r2SCAN meta-GGA run on ordered In0.5Al0.5P0.25Sb0.75 (space group P3m1, trigonal) finished: ΔE_f = -0.25 eV per atom
optB88-vdW run on HfMoC (space group Fmmm, orthorhombic) finished: ΔE_f = -0.08 eV per atom